Simulation summary

* Ge(100)-(2×1), with one H on each dimer atom, after replacing 4.7 H per nm² by Br, 1.28 nm² cell: r2SCAN+rVV10 (remark: from a provisional projection) mean ICOHP of the intact Ge–Ge back bonds before modification, for surface Ge bonded to 1 Br of the added atoms -5.08 eV, ⟨ICOHP⟩ of intact Ge–Ge backbonds, after modification, surface Ge with 1 added Br -4.98 eV